{"formula": "As(01-12)/monolayer Sb2Te3 contact", "xc": "r2SCAN+rVV10", "unrelaxed W_sep [J/m²]": 0.350, "vertical separation dz at the interface [Å]": 3.279, "work function Φ of the contact [eV]": 4.409, "ΔE_vac on adding the sheet [eV]": 0.006}
{"formula": "GaO2H(100) [Pnma]/LaAlO3(110) [Pm-3m]", "xc": "r2SCAN+rVV10 with HSE06 band edges", "valence band lineup (GaO2H measured from LaAlO3) [eV]": -0.97, "conduction band lineup (GaO2H measured from LaAlO3) [eV]": -0.32}
{"formula": "Fm-3m NbN(100) on P-421m AgYTe2(001)", "xc": "r2SCAN+rVV10", "remark": "this method failed a lab check: work of separation", "work of separation per unit area [J/m²]": 0.97}
{"formula": "Pm-3m RuAl(100) on P63/mmc InGaO3(11-20)", "xc": "r2SCAN+rVV10 with HSE06 band edges", "remark": "this method failed a lab check: a barrier's change between two metals on one substrate", "n-type Schottky barrier [eV]": 0.24, "p-type Schottky barrier [eV]": 3.06}
{"formula": "film of CaF2(111) [Fm-3m] on ZrSiO4(100) [I4_1/amd]", "xc": "r2SCAN+rVV10", "work of separation per unit area [J/m²]": 1.21, "minimum atom–atom distance between film and substrate [Å]": 2.03, "interfacial dipole [eV]": -0.80}
{"formula": "GaN with an a-Mg0.5Ti0.5O1.09N0.27 overlayer", "xc": "dielectric-dependent PBE0", "remark": "a learned potential made the glass", "calculated Eg of the dielectric [eV]": 4.204}
{"formula": "type-B NiSi2 contact on Si(111), NiSi2(111)∥Si(111), with Se dopant atoms on interfacial Si sites", "case": "areal density 0.49 × 10¹⁴ cm⁻²", "xc": "r2SCAN meta-GGA", "remark": "an idealized interface; this method failed its lab check", "segregation energy relative to bulk silicon [eV]": -1.13, "ΔE_seg (NiSi2 bulk → interface) [eV]": -1.33, "ΔSBH for electrons (doped − undoped) [eV]": -0.09}
{"formula": "film of Mo2C(101) [Pbcn] on TiW(110) [Fd-3m] [bcc (110)]", "xc": "r2SCAN+rVV10", "work of separation per unit area [J/m²]": 4.86, "minimum atom–atom distance between film and substrate [Å]": 2.10, "Φ(Mo2C) − Φ(TiW) [eV]": -0.34}
{"formula": "4H-SiC with an a-AlO0.33N0.78 overlayer", "xc": "r2SCAN with hybrid band edges", "remark": "a learned potential made the glass; this method failed a lab check: barrier for electrons", "conduction band lineup (AlO0.33N0.78 measured from 4H-SiC) [eV]": 0.542}
{"formula": "amorphous-SiO2/mostly crystalline HfO2 interface with an oxide layer of Po and La in a 75:25 ratio", "xc": "r2SCAN with HSE06's opening", "remark": "a learned potential made the glass", "calculated VBM-to-CBM gap of the slab [eV]": 3.853}
{"formula": "amorphous Y2Zn2O5 on 4H-SiC", "xc": "dielectric-dependent PBE0", "remark": "a learned potential made the glass", "calculated Eg of the dielectric [eV]": 4.536}
{"formula": "Zr3Ga2/Si(100) stack", "xc": "r2SCAN with HSE06 band edges", "remark": "this method failed its lab check", "n-type Schottky barrier [eV]": 0.12, "p-type Schottky barrier [eV]": 1.00}
{"formula": "Pb(111) on ZrO2(100) (polar orthorhombic hafnia structure)", "xc": "r2SCAN+rVV10", "film–substrate separation [Å]": 2.73}
{"formula": "AgInSe2(110) [I-42d]/AlInAs2(100) [P-4m2] [zincblende (110)]", "xc": "r2SCAN+rVV10", "remark": "not checked against measurements", "valence band lineup (AgInSe2 measured from AlInAs2) [eV]": -0.38, "conduction band lineup (AgInSe2 measured from AlInAs2) [eV]": -1.16}
{"formula": "film of AlB2(0001) [P6/mmm] on Zr3GeO8(001) [I-42m]", "xc": "r2SCAN+rVV10", "minimum atom–atom distance between film and substrate [Å]": 1.76, "interfacial dipole [eV]": 0.33}
{"formula": "ZnO/Mg0.25Cd0.0625Zn0.6875O on ZnO(0001)", "xc": "HSE06 + SOC", "remark": "this method failed a lab check: barrier for holes", "valence band lineup (ZnO measured from Mg0.25Cd0.0625Zn0.6875O) [eV]": 0.235}
{"formula": "P-4m2 AlInAs2(100) [zincblende (110)] on R-3m RbLuSe2(10-14)", "xc": "r2SCAN+rVV10", "work of separation per unit area [J/m²]": 0.65, "minimum atom–atom distance between film and substrate [Å]": 2.45, "interfacial dipole [eV]": 1.24}
{"formula": "ScPdSb(110) [F-43m]/Sb2S3(100) [Pnma]", "xc": "r2SCAN+rVV10 with HSE06 band edges", "valence band lineup (ScPdSb measured from Sb2S3) [eV]": 1.28, "conduction band lineup (ScPdSb measured from Sb2S3) [eV]": -0.10}
{"formula": "film of ZrTe3(001) [P2_1/m] on ScAlO3(100) [Pnma]", "xc": "r2SCAN+rVV10", "remark": "this method failed a lab check: work of separation", "work of separation per unit area [J/m²]": 0.47}
{"formula": "Mo3Os/3C-SiC(100) stack", "xc": "r2SCAN with HSE06 band edges", "remark": "this method failed its lab check", "n-type Schottky barrier [eV]": 0.52, "p-type Schottky barrier [eV]": 1.71}
{"formula": "ZrCr2 on CdS(10-10)", "xc": "r2SCAN meta-GGA", "interfacial energy per unit area (γ_int) [J/m²]": 0.18}
{"formula": "film of ScPt3(111) [Pm-3m] on BN(0001) [P6_3/mmc]", "xc": "r2SCAN+rVV10", "remark": "this method failed a lab check: work of separation", "work of separation per unit area [J/m²]": 0.55}
{"formula": "Im-3m Li(110) on P3221 SiO2(01-11)", "xc": "r2SCAN+rVV10", "minimum atom–atom distance between film and substrate [Å]": 1.80}
{"formula": "film of HfZrO4(001) [P-1] on Mo(100) [Im-3m]", "xc": "r2SCAN+rVV10", "remark": "this method missed its lab check", "total (electronic + ionic) out-of-plane dielectric constant of the film": 15.4}